- ordered AlP<sub>0.5</sub>As<sub>0.5</sub> in R3m, substitutional Mg on the Al site (next to 3 As and 1 P), 1 in every 14 substituted: DFT (PBEsol) a 3.938 Å, cell parameter along the c axis 19.58 Å, mean dopant–neighbour distance over the 4 closest atoms 2.534 Å, ΔV<sub>atom</sub>/V<sub>atom</sub> 0.944 %
- cubic inverse perovskite Ba<sub>3</sub>NSb: DFT (PBE) a 5.524 Å, density ρ 5.396 g/cm³, mean nearest-neighbor separation 2.991 Å, mean bond length at the Ba site for 2-fold coordination 2.762 Å
- HfNbN2 in P-6m2, W substituting for Nb, 11.1% W: DFT (PBE) a 3.040 Å, cell parameter along the c axis 5.566 Å, mean dopant–neighbour distance over the 6 closest atoms 2.179 Å, ΔV<sub>atom</sub>/V<sub>atom</sub> -0.339 %
- VCoSi in F-43m, Pd substituting for Co, 25% Pd: DFT (r2SCAN) a 5.473 Å, mean dopant–neighbour distance over the 8 closest atoms 2.451 Å, ΔV<sub>atom</sub>/V<sub>atom</sub> 5.240 %
- Ag<sub>2</sub>NiSn in P4/nmm: DFT (PBEsol) a 4.194 Å, cell parameter along the c axis 7.330 Å, density ρ 10.13 g/cm³, mean nearest-neighbor separation 2.691 Å, minimum distance between any two atoms 2.596 Å
- La<sub>4</sub>Sb<sub>3</sub> in I-43d, substitutional Pb on the Sb site, x_Pb = 16.7%: DFT (PBEsol) a 9.598 Å, mean dopant–neighbour distance over the 8 closest atoms 3.354 Å, ΔV<sub>atom</sub>/V<sub>atom</sub> 0.963 %
- MgScPtSi in P63mc: DFT (PBEsol) a 4.305 Å, cell parameter along the c axis 8.615 Å, density ρ 7.024 g/cm³, mean nearest-neighbor separation 2.652 Å, minimum distance between any two atoms 2.486 Å
- ZnSnO<sub>3</sub> in R32, substitutional Bi on the Zn site, 1 in every 8 substituted: DFT (r2SCAN) a 5.370 Å, cell parameter along the c axis 14.32 Å, mean dopant–neighbour distance over the 6 closest atoms 2.340 Å, ΔV<sub>atom</sub>/V<sub>atom</sub> 4.279 %
- PdTiMoSe<sub>6</sub> in Cm: PBE+D3(BJ) a 12.11 Å, b 3.255 Å, cell parameter along the c axis 10.14 Å, density ρ 6.642 g/cm³, mean nearest-neighbor separation 2.511 Å, cell angle beta (conventional cell) 115.1 °
- ReSSe in P-3m1: PBE+D3(BJ) a 3.156 Å, cell parameter along the c axis 12.46 Å, density ρ 9.181 g/cm³, mean nearest-neighbor separation 2.434 Å, average layer-to-layer distance 6.232 Å
- In<sub>2</sub>GaTe<sub>3</sub> in P-3m1: DFT (r2SCAN) a 4.326 Å, cell parameter along the c axis 10.61 Å
- CrAsBr in R3m: DFT (PBEsol) a 7.091 Å, cell parameter along the c axis 17.05 Å